PBEsol run on Zr3AgZn2 [P4/mmm], +0.8% biaxial strain in the (001) plane finished: volume per atom = 18.4 Å³ per atom